DFT results

Crystal & Symmetry & Functional & Result \\
\hline
SnTe2 & Pnnm & LDA & DOS within ~0.2 eV of E_F 0.390 states/eV per atom \\
Sn₂S & P6₃/mmc & r²SCAN & volume per atom 24 Å3/atom \\